First-principles data

r2SCAN+U gives CsF₆Rb₂U (R3) a mean Bader atomic volume of cesium of 37.5 Å³, a mean Bader atomic volume of rubidium of 27.3 Å³, a mean Bader atomic volume of uranium of 21.5 Å³ and a mean Bader atomic volume of fluorine of 19.1 Å³.
r2SCAN gives Fe₉Sc₂Zr (R3̄m) a magnetic moment of 1.52 μ_B/atom.
r2SCAN predicts that Cu₆InZn (P6̄m2) has a Cu 3d electron count per atom (filled states) of 9.8, a copper 3d band centre (filled states only, Fermi level at zero) of -3.24 eV, a Zn 3d electron count per atom (filled states) of 10, a zinc 3d band centre (filled states only, Fermi level at zero) of -7.59 eV, an In 5s electron count per atom (filled states) of 1.3 and an indium 5s band centre (filled states only, Fermi level at zero) of -6.82 eV.
r2SCAN gives CoScZr (Cmc2₁) a mean Bader atomic volume of scandium of 13.3 Å³, a mean Bader atomic volume of zirconium of 19.9 Å³ and a mean Bader atomic volume of cobalt of 24.8 Å³.